Simulation summary

compound  symmetry  system  functional  remark  largest spin moment on one atom [μB]  observed
F$_4$OV$_2$  C2/c  -  HSE06  -  1.963  -
Hf$_2$O$_8$TiW  Imm2  (010) surface, d$_{slab}$ = 10.1 Å  HSE06  -  0.433  -
pyrite-type GeN$_2$  -  N-site O, on 1 of 16 sublattice sites  r²SCAN  doubtful  0.556  -
MoNb$_2$Se$_4$Te$_2$  P3m1  Nb-site Ta (site 2 of 2), 25% Ta substitution  HSE06  -  0.733  -
O$_6$Ta$_2$V  P$\bar{3}$1m  -  r²SCAN  -  2.574  -
AgCoF4  Cmmm  (010) surface, 14.5 Å film  TASK  not the ground state  3.258  -
orthorhombic F$_3$Gd  -  -  HSE06  -  6.845  -
Ca$_2$MnO$_4$  Pbam  -  HSE06  -  2.828  Ca2MnO4 (K2NiF4 type): ordered moment 2 μB (for Mn, neutron diffraction)